DFT results

| formula | symmetry | method | bulk modulus [GPa] |
|---|---|---|---|
| intermetallic V2WRu9 | R3m | r²SCAN | 302 |
| intermetallic Mg8In | I4/mmm | r²SCAN | 42 |
| intermetallic Zr3Ag2Zn4 | P-3m1 | r²SCAN | 112 |
| intermetallic Ca3CuGa3Sn2 | P-62m | r²SCAN | 54 |